Calculated properties

When the reaction C3H9Si* + H2 → C3H10Si + H* at a full inhibitor layer of (diethylamino)trimethylsilane (bound by SiMe3(NEt2) + H* → SiC3H9* + C4H11N; 2.8 per nm²) on amorphous SiO2 surface bearing 4.1 OH groups per nm² (1.45 nm² cell, gas at 10 Pa) is calculated with transition-state theory on optB88-vdW//r2SCAN+rVV10 (remark: r2SCAN+rVV10 missed its lab check on layers' densities and losses; one patch of a glass that a learned potential made; the slab has a lower form), the k_B T² d ln k/dT for the reaction from the adsorbed state at 250 °C is 2.46 eV, the log10 of the forward rate constant from the adsorbed state (s⁻¹) at 250 °C is -14.7, the log10 of the back-reaction rate constant in s⁻¹ at 250 °C is -3.0, the log10[k_des(product) (s⁻¹)] at 250 °C is 11.6 and the log10 of the reactive sticking probability at 250 °C is -26.1.